DFT results

## Mo2VN3 (P-6m2, hexagonal)
r2SCAN results
net spin moment: 0.0 Bohr magnetons per atom

## Ti4Mn4H (P4/mmm)
r2SCAN results
net spin moment: 0.5 Bohr magnetons per atom